BaPbTi2O6 (I4mm); GGA-PBE (remark: doubtful: it includes the strain energy of another functional's geometry); energy of mixing ΔE_mix (reference states: PbTiO3 and BaTiO3, both in space group P4mm): 2.130 meV per atom